Calculated properties

[GLLB-SC] triclinic HfN2Nb2O6Ti (space group P-1): computed GLLB-SC direct–fundamental gap difference = 0.09 eV
[GLLB-SC] cubic IrPSe (space group P2_13): computed GLLB-SC direct–fundamental gap difference = 0.31 eV